Computed values

r2SCAN predicts that RaS2 [C2/c] (ε_biax = +0.8% in the (001) plane) has a lowest optical phonon at the zone centre (negative if imaginary) of 51.19 cm⁻¹.
PBEsol predicts that ZrAl3-type InPd3 (uniaxial strain ε = +2% along [001]) has a lowest optical phonon at the zone centre (negative if imaginary) of 100.1 cm⁻¹.
r2SCAN gives L12 PdPt3 a lowest optical phonon at the zone centre (negative if imaginary) of 121.5 cm⁻¹, an electron-phonon coupling constant λ of 0.524 and an electrons' mean free path at 300 K of 5.813 nm.
r2SCAN predicts that AlRu3NbTi [Amm2] has a lowest optical phonon at the zone centre (negative if imaginary) of 134.7 cm⁻¹.
PET-OMAD-S (machine-learned potential) gives ZnGa3Al4 [Imm2] a lowest optical phonon at the zone centre (negative if imaginary) of 49.72 cm⁻¹.
PET-MAD-S 1.6 (machine-learned potential) gives Nb2HfYGe2 [P4mm] a lowest optical phonon at the zone centre (negative if imaginary) of 100.7 cm⁻¹.
PBEsol gives MgKSb [P4/nmm] a lowest optical phonon at the zone centre (negative if imaginary) of 75.31 cm⁻¹, a mean lattice thermal conductivity at 300 K of 3.255 W/(m K), a lattice thermal conductivity across the c axis at 300 K of 4.185 W/(m K), a lattice thermal conductivity along the c axis at 300 K of 1.395 W/(m K) and a mean lattice thermal conductivity at 300 K with a single isotope of each element of 3.318 W/(m K).
r2SCAN predicts that PtNiBr6 [R-3] (remark: not the ground state) has a lowest optical phonon at the zone centre (negative if imaginary) of 61.72 cm⁻¹.